DFT results

- amorphous SiO2 with 4.1 OH per nm², reaction O-[C3H9Si]* + HfCp2Cl2 → O-Hf(C5H5)2Cl* + [C3H9Si]Cl (HfCp2Cl2 = dichlorobis(cyclopentadienyl)hafnium) at a full inhibitor layer of (dimethylamino)trimethylsilane (bound by SiMe3(NMe2) + H* → SiC3H9* + C2H7N; 2.8 per nm²), 1.45 nm² cell: rev-vdW-DF2//r2SCAN+rVV10 (remark: not checked against measurements; one patch of a glass that a learned potential made; the slab has a lower form) reaction energy (from the separated reactants to the adsorbed products) 0.57 eV, reaction energy (from the separated reactants to the separated products) 0.44 eV
- the gas-phase ion-pair formation e⁻ + SiH3(CH2SiMe3) → SiH3⁻ + CH2SiMe3⁺ (rearranged) + e⁻: CCSD(T)//ωB97X-D3(BJ) (remark: not checked against measurements) thermochemical threshold energy at 0 K 8.89 eV
- P21/c-phase ZrO2 with 12.5% of cation sites La, 6.25% of cation sites Si and 3.12% of O sites vacant to compensate charge, relaxed lattice parameters and positions (zero stress), one Zr26La4Si2O62 SQS, no configurational averaging: r2SCAN mean static permittivity (at fixed strain) 21.3, lowest principal static permittivity (at fixed strain) 18.9, middle principal static permittivity (at fixed strain) 21.2, highest principal static permittivity (at fixed strain) 23.8
- additional H atom in a-Pd78Cu6Si16, 1.80, 1.84, 1.92 and 1.99 Å from four nearby palladium atoms, at one cell's lowest-energy site: r2SCAN (remark: a learned potential made the glass) vibrational frequency of H in the fixed host (lowest of three modes) 532 cm⁻¹, vibrational frequency of H in the fixed host (middle of three modes) 762 cm⁻¹, vibrational frequency of H in the fixed host (highest of three modes) 882 cm⁻¹
- interstitial O at the Σ3 (111)[1-10] symmetric tilt grain boundary in IrAl with the CsCl structure, solute in its most stable interstitial site, area per solute 0.62 nm²: r2SCAN (remark: not checked against measurements) segregation energy from an interstitial site in bulk IrAl (negative if bound) -2.54 eV
- an adlayer of atomic N on Ir(211), 1.09 nm² cell: rev-vdW-DF2 mean formation energy per adsorbate (0.9 per nm², against N2(g)) -0.64 eV, mean formation energy per adsorbate (3.7 per nm², against N2(g)) -0.40 eV, mean formation energy per adsorbate (5.5 per nm², against N2(g)) -0.21 eV, mean formation energy per adsorbate (7.3 per nm², against N2(g)) -0.04 eV, mean formation energy per adsorbate (9.1 per nm², against N2(g)) 0.08 eV
- α-Sb2Te3, sodium in an interstitial position: HSE06 distance from the Na atom to its nearest neighbour, Te (charge +1) 3.03 Å
- Ti at the Cu(111)/3C-SiC(111) coincidence interface with Si-terminated SiC, solute coverage 1 atom per 0.72 nm², 13:9 coincidence cell, 13.9° rotation, SiC strained -1.4% and -1.4%: RPBE (remark: the same calculation in r2SCAN missed its lab check; an idealized interface, with no sites tried inside the SiC; the conductor would break within itself first) Rice-Wang change in the work of separation per solute atom (negative if embrittling) (solute on the Cu fracture surface) 0.71 eV
- Si(100)(2×1) with 0.5 ML OH and 0.5 ML H paired on each dimer, with OH confined to one side of the row, C atom (bonded to 3 H and O; one of 4 alike) of intact adsorbed Hf(OMe)4, coverage 0.85 × 10¹⁴ cm⁻²: r2SCAN+rVV10 shortest bond length C-H 1.09 Å, longest bond length C-H 1.10 Å, bond length C-O 1.42 Å, height above the adsorbate-free surface's top heavy atom 2.2 Å
- fluorine substituting for oxygen in amorphous indium gallium zinc oxide (In:Ga:Zn = 1:2:1), O site, pre-defect nearest-neighbor distances 1.84 Å (Ga), 1.93 Å (Ga), 2.10 Å (In), 2.30 Å (Zn): HISS (remark: a learned potential made the glass; not checked against measurements; one site in one model) transition level below conduction band (+1/-1) 0.05 eV
- gas-phase reaction Sr(nacnac)2 → Sr(nacnac) + nacnac, nacnac: N,N'-dimethyl-2,4-pentanediiminato: a collision-limit estimate on ωB97M(2)//PBE0-D3(BJ) (remark: not checked against measurements) log10 of an upper bound on the high-pressure rate constant in s⁻¹ (200 °C) -22.1, log10 of an upper bound on the high-pressure rate constant in s⁻¹ (300 °C) -14.7, log10 of an upper bound on the high-pressure rate constant in s⁻¹ (400 °C) -9.4
- (100)-oriented TiO2/SiO2 superlattice in the rutile structure, cation planes per layer: 3/1, stress-free, SG P2/m, axes: ideal rutile, single domain, const. strain, T = 0 K: PBEsol (remark: the same calculation in r2SCAN+rVV10 missed its lab check; undoped rutile TiO2 comes out much too soft) lowest principal static permittivity 35.4, middle principal static permittivity 69.7, highest principal static permittivity 245
- 4H-polytype SiC(000-1) covered by H, reaction H* + H* → H2(g) (recombinative desorption) at two neighbouring top atoms (C-H and C-H), in-plane supercell area 0.98 nm²: transition-state theory on HSE06-D3(BJ)//r2SCAN+rVV10 (remark: r2SCAN+rVV10 missed its lab check on barriers; a spin crossing wasn't calculated) log10 of the rate constant of crossing the barrier in s⁻¹ (1100 °C) -2.3, log10 of the rate constant of crossing the barrier in s⁻¹ (1350 °C) 0.3, log10 of the rate constant of crossing the barrier in s⁻¹ (1600 °C) 2.2
- Mg/Ti co-substituted wurtzite AlN with cation-site fractions of 25% Mg and 25% Ti, relaxed lattice parameters and positions (zero stress), one Al24Mg12Ti12N48 SQS, no configurational averaging: r2SCAN+rVV10 (remark: this method missed its lab check) electromechanical coupling kt² 15.9 %
- bare, unpassivated (110) GaAs, O atom (bonded to H and C) of intact adsorbed acetic acid, coverage 0.74 × 10¹⁴ cm⁻²: PBEsol ΔSCF on r2SCAN+rVV10 geometries (remark: its lab check passed, but had no case like this; less sure, as electrons probably drifted into a level that the hole pulls down) core-level O 1s binding energy (from the vacuum level of the adsorbate-free surface, calibrated to one measured line) 538.87 eV
- gaseous SeI, name: selenium monoiodide: binary-encounter-Bethe (BEB) theory on Hartree-Fock orbitals with an ωB97M-V threshold (remark: not checked against measurements) peak total electron-impact ionization cross section 9.38 Å², electron energy at the peak of the ionization cross section 54 eV
- [Cu(NH3)3(H2O)2]2+ (solvent: water), square pyramidal, doublet: B3LYP-D4/C-PCM with 12 explicit outer waters mean bond length from Cu to ammonia 2.028 Å, mean bond length from Cu to water 2.202 Å, number of hydrogen bonds donated to the outer waters 9, number of hydrogen bonds accepted from the outer waters 2
- gas-phase ion-pair formation e⁻ + Se(vinyl) → Se⁻ + C2H3⁺ + e⁻: B2GP-PLYP-D3(BJ)//ωB97X-D3(BJ) (remark: not checked against measurements) thermochemical threshold energy at 0 K 9.80 eV
- amorphous In-Zn oxide (In:Zn = 1:2), In atom (neighbours O at 2.13, 2.13, 2.14, 2.27 and 2.29 Å; nearest metal In at 2.98 Å; 2.21 Å from the defect) at an O vacancy (charge +1; the missing O was bonded to 2 In and 2 Zn; nearest metals In at 2.0 Å, Zn at 2.1 Å, In at 2.2 Å, Zn at 2.9 Å and Zn at 3.5 Å): HSE06 on r2SCAN geometries (remark: not checked against measurements; a learned potential made the glass; it may ionize in a larger cell; this method's Ga and In couplings were 30 to 70% too small in two measured radicals; the isotropic part lacks core polarization; this form is never the stable one in HSE06) isotropic ¹¹⁵In hyperfine coupling 1027 MHz, principal ¹¹⁵In hyperfine value (smallest in size) 996 MHz, principal ¹¹⁵In hyperfine value (middle in size) 997 MHz, principal ¹¹⁵In hyperfine value (largest in size) 1089 MHz
- β-Si3N4(0001) surface with 6.0 NH2/nm² and 6.0 NH/nm², reaction N-H* + SiH2(NEt2)2 → N-SiH2(NEt2)* + HNEt2 (first ligand exchange), in-plane supercell area 1.50 nm²: RPBE//r2SCAN+rVV10 (remark: r2SCAN+rVV10 missed its lab check on barriers) activation barrier (from the adsorbed state) 1.65 eV, transition-state energy (relative to the separated reactants) 2.04 eV, reverse barrier (from the adsorbed products) 1.70 eV, overall barrier (largest rise from any state to a later one, desorption included) 2.04 eV
- monoclinic InGaZnO4 [No. 10], selenium-on-oxygen substitution, ordered-cation cell, O site, neighbours 1 Ga + 3 In, d_avg = 2.15 Å, M = 1 μB (q = +1), M = 0 μB (q = 0), metastable at q = +1: HISS (remark: one charge is never the lowest (negative U); this method missed its lab check) transition level above valence band (+1/0) 1.24 eV, transition level below conduction band (+1/0) 2.80 eV
- amorphous phase of In-Ga-Zn-O with 3:1:2 cation stoichiometry, In atom (bonded to 6 O; to 5 O without the defect; 2.60 Å from the defect) at interstitial H (charge -1; as a hydroxyl; nearest metals In at 2.6 Å, In at 2.6 Å, Ga at 2.7 Å, Zn at 2.8 Å and In at 3.1 Å): HSE06 on r2SCAN geometries (remark: such values missed their lab check, which had only other elements; a learned potential made the glass; it may ionize in a larger cell; metals trap two of the electrons, and in HSE06 such forms are almost never as stable as charge +1) quadrupole coupling C_Q of ¹¹⁵In 132 MHz
- crystalline HfO2 [P21/c], etch reaction HfO2(s) + 4 CH3OH(g) → Hf(OCH3)4(g) + 2 H2O(g): ωB97M-V//r2SCAN+rVV10 (remark: only r2SCAN+rVV10 has a lab check's verdict) overall reaction energy per atom removed 2.01 eV
- gaseous GaCl2(OSiH3), name: dichloro(siloxo)gallium: CCSD(T)//ωB97X-D3(BJ) (remark: not checked against measurements) vertical ionization energy 11.57 eV, adiabatic ionization energy 10.44 eV, vertical electron affinity 0.37 eV, adiabatic electron affinity 1.74 eV, anion vertical detachment energy 3.22 eV
- HfO2(-111) (monoclinic, hydroxylated, 2.3 terminal OH nm⁻² + 2.3 bridging OH nm⁻²), surface Hf atom (bonded to 6 O and H; 1.6 Å below the adsorbate-free surface's top heavy atom) beside the adsorbed product of the step O-Hf(NMe2)3* → O-HfH(NMe2)2* + MeN=CH2 (earlier: Hf(NMe2)4 binds at O-H and loses NMe2 as HNMe2), coverage 0.76 × 10¹⁴ cm⁻²: PBEsol ΔSCF on r2SCAN+rVV10 geometries (remark: its lab check passed, but had no case like this; its calibration, in a metal, may not carry over; the product may have lower forms; less sure for a transition metal in a compound) core-level Hf 4f7/2 binding energy (from the vacuum level of the adsorbate-free surface, calibrated to one measured line) 20.96 eV
- CoSi2, [11-2]-oriented open step edge on the (111) face, CaF2-type, no reconstruction, vicinal (132) with 7.5 Å wide terraces ending in a complete Si-Co-Si trilayer, step one trilayer high, lowest-energy edge (PBEsol, mid-range μ), minimum edge CN = 5 on Si, +1 Si per period vs. bulk plus terraces: RPBE on rescaled PBEsol geometries (remark: the same calculation in r2SCAN+rVV10 missed its lab check) step formation energy per period (chemical potentials midway between the pure elements' limits) 1219 meV, step formation energy per length (chemical potentials midway between the pure elements' limits) 184.8 meV/Å, step formation energy per period (Co-rich, at pure Co's chemical potential) 1536 meV, step formation energy per period (Si-rich, at pure Si's chemical potential) 901 meV
- gas-phase reaction MnI3 → MnI2 + I: a collision-limit estimate on ωB97M(2)//PBE0-D3(BJ) (remark: not checked against measurements) log10 of an upper bound on the high-pressure rate constant in s⁻¹ (200 °C) 7.0, log10 of an upper bound on the high-pressure rate constant in s⁻¹ (300 °C) 8.4, log10 of an upper bound on the high-pressure rate constant in s⁻¹ (400 °C) 9.4
- MoCl5* dissociation to MoCl4* + Cl* on C2H5/Mo(110) with 3.6 C2H5 species/nm², slab cell with a surface area of 1.12 nm²: harmonic transition-state theory on rev-vdW-DF2 (remark: this method missed its lab check on clean surfaces' barriers; the layer rearranges into a higher form than its reference, and a lower one may exist; it may split as it lands; only an estimate, as no saddle converged; may be too fast, as any rise to the separated fragments isn't counted; further bonds break past the saddle) log10 of the forward rate constant in s⁻¹ (200 °C) 10.1, log10 of the forward rate constant in s⁻¹ (300 °C) 10.5, log10 of the forward rate constant in s⁻¹ (400 °C) 10.8
- hydroxylated α-Al2O3(0001) surface with 15.3 bridging OH groups per nm², surface O atom (bonded to H and 2 Al, and to Ti of the adsorbate; donating 2 H bonds to O; level with the adsorbate-free surface's top heavy atom; one of 3 alike) beside intact adsorbed TiBr4, coverage 0.73 × 10¹⁴ cm⁻²: r2SCAN on r2SCAN+rVV10 geometries Bader charge of O (ground state) -1.47 e, Bader charge of O (with the core hole, counting its charge) -0.94 e, range of the initial-state O 1s shifts over the like atoms (highest less lowest) 0.34 eV
- pristine (100) surface of TiN, reaction MoO2Br2 → MoO2Br* + Br* at a full inhibitor layer of butanethiol (bound by BuSH → C4H9S* + ½ H2; 5.6 per nm²), less one molecule per cell,, in-plane cell area 1.78 nm²: optB88-vdW//r2SCAN+rVV10 (remark: not checked against measurements; other bonds change too; the inhibitors move aside, over an unknown barrier; the reference layer relaxed to a lower form) reaction energy (from the separated reactants to the adsorbed products) -2.09 eV
- gas-phase dissociation Mo(NtBu)H2 → MoH2 + NtBu: CCSD(T)//ωB97X-D3(BJ) (remark: not checked against measurements; some of this molecule's thresholds have a large triples correction) bond dissociation energy at 0 K 4.75 eV
- reaction CH2C* + O* → CHC* + OH* on the Ru(10-15) surface: harmonic transition-state theory on RPBE//rev-vdW-DF2 log10 of the forward rate constant in s⁻¹ (200 °C, per site at unit coverages) -1.3, log10 of the forward rate constant in s⁻¹ (300 °C, per site at unit coverages) 1.3, log10 of the forward rate constant in s⁻¹ (400 °C, per site at unit coverages) 3.1, log10 of the backward rate constant in s⁻¹ (300 °C, per site at unit coverages) -0.3